First-principles data

- lithium zirconium sulfide (Li2ZrS3) (No. 12), (001)-oriented surface, against: Si: band alignment (HSE06, as a correction to r2SCAN+rVV10) (remark: about 1.3 eV more on a face of like energy) VBO relative to Si (HSE06, positive for a VBM below that of Si) -0.61 eV